First-principles data

compound; symmetry; theory; net magnetic moment μ [μB/atom]
Ni3GaAs3; Cm; r2SCAN+rVV10; 0.00